Relaxed structures from a DFT study of CH3 adsorbed on Al-terminated Ni2Al3(10-11)

They can include metastable forms and reference structures, such as a clean host or a free molecule. Learned potentials proposed many of the starting structures, and made any amorphous part.

A slab (Al60CH3Ni30), relaxed in rev-vdW-DF2 with the first 50 atoms held:
94
Lattice="11.7163 0 0 -5.5533 10.3166 0 0 0 25" pbc="T T F"
Al 5.361 1.13 6
Al 1.908 3.193 6
Al -1.546 5.256 6
Al 6.716 7.32 6
Al 3.262 9.383 6
Al 2.685 0.572 6.107
Al 8.154 1.882 6.054
Al -0.769 2.635 6.107
Al 4.7 3.946 6.054
Al 7.493 4.698 6.107
Al 1.246 6.009 6.054
Al 4.039 6.762 6.107
Al -2.208 8.072 6.054
Al 0.585 8.825 6.107
Al 6.055 10.136 6.054
Ni 9.837 0.777 7.418
Ni 6.383 2.841 7.418
Ni 2.929 4.904 7.418
Ni -0.524 6.967 7.418
Ni -3.978 9.031 7.418
Ni 7.162 0.221 7.528
Ni 3.708 2.284 7.528
Ni 0.254 4.348 7.528
Ni -3.2 6.411 7.528
Ni 5.063 8.474 7.528
Al 2.598 0.427 8.839
Al -0.856 2.49 8.839
Al 7.407 4.553 8.839
Al 3.953 6.617 8.839
Al 0.499 8.68 8.839
Al 5.391 1.179 8.892
Al 8.184 1.932 8.946
Al 1.937 3.243 8.892
Al 4.73 3.995 8.946
Al -1.517 5.306 8.892
Al 1.276 6.059 8.946
Al 6.746 7.369 8.892
Al -2.178 8.122 8.946
Al 3.292 9.433 8.892
Al 6.085 10.185 8.946
Ni 7.074 0.074 10.257
Ni 3.62 2.138 10.257
Ni 0.166 4.201 10.257
Ni -3.287 6.264 10.257
Ni 4.975 8.328 10.257
Ni 0.945 1.582 10.366
Ni 9.207 3.645 10.366
Ni 5.753 5.708 10.366
Ni 2.299 7.771 10.366
Ni -1.155 9.835 10.366
Al 8.096 1.812 11.634
Al 4.645 3.872 11.632
Al 1.208 5.925 11.632
Al -2.242 7.988 11.634
Al 2.614 0.447 11.708
Al -0.846 2.514 11.708
Al 7.412 4.584 11.723
Al 6.794 7.413 11.739
Al 0.523 8.699 11.723
Al 3.307 9.496 11.739
Al 6.003 10.048 11.654
Al 5.409 1.22 11.773
Al 1.958 3.278 11.762
Al -1.489 5.341 11.773
Al 3.993 6.684 11.788
Ni 9.894 0.865 13.244
Ni 0.833 1.394 13.21
Ni 9.079 3.458 13.214
Ni 2.967 4.966 13.231
Ni 5.606 5.523 13.238
Ni 2.206 7.553 13.239
Ni -3.928 9.122 13.244
Ni -1.259 9.634 13.213
Ni 6.437 2.911 13.267
Ni -0.488 7.048 13.267
Al 7.986 1.551 14.397
Al 4.518 3.627 14.385
Al 1.052 5.697 14.384
Al 6.615 7.346 14.407
Al -2.42 7.767 14.397
Al 3.333 9.307 14.407
Al 2.734 0.636 14.458
Al 5.362 1.088 14.481
Al -0.736 2.709 14.458
Al 1.894 3.169 14.463
Al 7.505 4.791 14.469
Al -1.584 5.237 14.481
Al 0.661 8.879 14.469
Al 5.911 9.895 14.457
Al 3.952 6.614 14.767
C 3.842 6.428 16.758
H 4.368 5.519 17.098
H 2.793 6.343 17.091
H 4.29 7.286 17.282

A slab (Al60CH3Ni30), relaxed in rev-vdW-DF2 with the first 50 atoms held:
94
Lattice="11.7163 0 0 -5.5533 10.3166 0 0 0 25" pbc="T T F"
Al 5.361 1.13 6
Al 1.908 3.193 6
Al -1.546 5.256 6
Al 6.716 7.32 6
Al 3.262 9.383 6
Al 2.685 0.572 6.107
Al 8.154 1.882 6.054
Al -0.769 2.635 6.107
Al 4.7 3.946 6.054
Al 7.493 4.698 6.107
Al 1.246 6.009 6.054
Al 4.039 6.762 6.107
Al -2.208 8.072 6.054
Al 0.585 8.825 6.107
Al 6.055 10.136 6.054
Ni 9.837 0.777 7.418
Ni 6.383 2.841 7.418
Ni 2.929 4.904 7.418
Ni -0.524 6.967 7.418
Ni -3.978 9.031 7.418
Ni 7.162 0.221 7.528
Ni 3.708 2.284 7.528
Ni 0.254 4.348 7.528
Ni -3.2 6.411 7.528
Ni 5.063 8.474 7.528
Al 2.598 0.427 8.839
Al -0.856 2.49 8.839
Al 7.407 4.553 8.839
Al 3.953 6.617 8.839
Al 0.499 8.68 8.839
Al 5.391 1.179 8.892
Al 8.184 1.932 8.946
Al 1.937 3.243 8.892
Al 4.73 3.995 8.946
Al -1.517 5.306 8.892
Al 1.276 6.059 8.946
Al 6.746 7.369 8.892
Al -2.178 8.122 8.946
Al 3.292 9.433 8.892
Al 6.085 10.185 8.946
Ni 7.074 0.074 10.257
Ni 3.62 2.138 10.257
Ni 0.166 4.201 10.257
Ni -3.287 6.264 10.257
Ni 4.975 8.328 10.257
Ni 0.945 1.582 10.366
Ni 9.207 3.645 10.366
Ni 5.753 5.708 10.366
Ni 2.299 7.771 10.366
Ni -1.155 9.835 10.366
Al 8.119 1.798 11.634
Al 1.188 5.938 11.634
Al -2.263 7.999 11.632
Al 6.017 10.052 11.632
Al 5.439 1.223 11.739
Al -0.832 2.509 11.723
Al 1.953 3.306 11.739
Al 4.648 3.858 11.654
Al 7.423 4.573 11.708
Al 3.963 6.64 11.708
Al 0.504 8.71 11.723
Al 2.638 0.493 11.788
Al -1.499 5.346 11.773
Al 6.767 7.404 11.762
Al 3.319 9.467 11.773
Ni 0.852 1.363 13.238
Ni 6.434 2.932 13.244
Ni 9.103 3.444 13.213
Ni 2.986 4.992 13.244
Ni 5.641 5.52 13.211
Ni 2.171 7.585 13.213
Ni -3.941 9.093 13.231
Ni -1.302 9.65 13.238
Ni 9.874 0.858 13.267
Ni -0.471 7.037 13.267
Al 5.261 1.156 14.407
Al 7.942 1.577 14.397
Al 1.978 3.117 14.407
Al 1.078 5.678 14.397
Al -2.389 7.754 14.385
Al 5.86 9.823 14.384
Al -0.693 2.689 14.469
Al 4.556 3.705 14.456
Al 7.542 4.762 14.458
Al -1.546 5.214 14.481
Al 4.072 6.836 14.458
Al 6.702 7.296 14.463
Al 0.597 8.917 14.469
Al 3.224 9.364 14.481
Al 2.597 0.425 14.767
C 2.484 0.238 16.758
H 1.433 0.178 17.091
H -2.564 9.635 17.099
H 2.95 1.087 17.282
